Calculated properties

SrLaZn2Sb2 [P-3m1]
functional: PET-MAD-S 1.6 (machine-learned potential)
mean atomic volume: 27.4 A^3/atom

AlVO4 [F-43m]
functional: PBE0-1/3
mean atomic volume: 20.6 A^3/atom

KBiTi2O6 [Pmm2]
functional: SevenNet-l3i5 (machine-learned potential)
mean atomic volume: 13.9 A^3/atom

Ba4SbTe2Cl [I4/mmm]
functional: HSE
mean atomic volume: 42.4 A^3/atom

Ba4SiGeO8 [Pmn21]
functional: r2SCAN+rVV10
mean atomic volume: 16.2 A^3/atom

Cs2SeCl4Br2 [I4/mmm]
functional: r²SCAN
mean atomic volume: 32.8 A^3/atom

MoGeO2 [C2/m]
functional: r²SCAN
mean atomic volume: 11.8 A^3/atom

ZrSe5 [Cmcm]
functional: r2SCAN+D3(BJ)
mean atomic volume: 26.3 A^3/atom

MgCd4O5 [I-4]
functional: GGA-PBEsol
mean atomic volume: 15.1 A^3/atom

SrCaTe2 [R3m]
functional: r²SCAN
mean atomic volume: 35.4 A^3/atom

YGaH6 [R-3m], +1% biaxial strain in the (0001) plane
functional: GGA-PBEsol
mean atomic volume: 8.3 A^3/atom

ZrW2S5Se [Cm], +2.25% biaxial strain in the (001) plane
functional: r2SCAN+rVV10
mean atomic volume: 21.0 A^3/atom